| crystal | space group | system | theory | result |
|---|---|---|---|---|
| InSc$_{3}$Y$_{4}$N$_{8}$ | #10 | V$_{N}^{0}$ defect (site 2 of 4), calculated in a cell of 32 atoms | BEEF-vdW | calculated maximum bandgap in the neighbourhood of the Fermi energy 0.448 eV; calculated occupied-unoccupied gap 0.000 eV |
| YCuO3 | Pbcm | N substituting for O (next to 2 Cu), 1 in 24 | r²SCAN+D3(BJ)-ATM | calculated maximum bandgap in the neighbourhood of the Fermi energy 1.095 eV; calculated occupied-unoccupied gap 1.095 eV |
| WBaN$_{3}$ | #1 | - | optB86b-vdW | calculated maximum bandgap in the neighbourhood of the Fermi energy 0.897 eV; calculated occupied-unoccupied gap 0.897 eV |
| In2GaAl2As5 | I-4m2 | neutral As vacancy (next to 2 Ga and 2 In), 50-atom cell | HISS | calculated maximum bandgap in the neighbourhood of the Fermi energy 1.167 eV; calculated occupied-unoccupied gap 0.000 eV; total magnetic moment per cell 1 Bohr magnetons; maximum local spin moment 0.110 Bohr magnetons |